DFT results

* ZnO, V_O, charge +1, spin 1/2, about C3v symmetry, nucleus: Zn with 4 O at 1.96 to 1.97 Å, 3.25 Å from the atom with the most spin: DFT-HSE06 (remark: this charge is never the stable one) ⁶⁷Zn quadrupolar coupling constant CQ -1.42 MHz, asymmetry parameter η 0.00, net unpaired spin inside the atomic Voronoi polyhedron 0.004 electrons, s-orbital spin population in the atom's PAW sphere -0.001 electrons, p contribution to the site's PAW-sphere spin magnetisation -0.001 electrons